DFT results

At the DFT-r2SCAN level, orthorhombic Ir11Zn6B5 (space group Pmm2, orthorhombic) shows a rigidity modulus of 94 GPa and an E of 250 GPa.

At the DFT-r2SCAN level, the (02-1) surface of Ni7PdGe8 (space group P-1) (no spin) shows a γ_surf of 1.40 J m⁻².

According to DFT-r2SCAN, trigonal Er3CSe2 (space group P-3m1, trigonal) has a volume of 20.5 Å^3/atom.

According to Boltzmann equation in r²SCAN+rVV10, cubic PtGeTe (space group P213, cubic) has an off-diagonal fraction κOD/κL at 300 K (BTE, r2SCAN) of 0.42 %, a highest-to-lowest directional ratio of lattice thermal conductivity κl at 300 K obtained by solving the BTE with r2SCAN force constants of 1.00, a r2SCAN BTE phonon thermal conductivity κph in the direction of poorest heat conduction at 300 K of 16.50 W/mK, an average frequency-normalised phonon linewidth at 300 K (Boltzmann transport, r2SCAN) of 0.29 %, a directionally averaged lattice thermal conductivity κL at 300 K from the r2SCAN phonon BTE of 16.50 W/mK and an average lattice thermal conductivity at 300 K for a grain size of 20 nm (r2SCAN+rVV10) of 3.268 W/mK.